Formula  Space group  Functional  RPA correction to the energy relative to the starting structure [meV per atom]  RPA relative energy (starting structure as zero) [meV per atom]
AlPO4  I-4, no. 82  the RPA on two polymorphs  0.0  0.0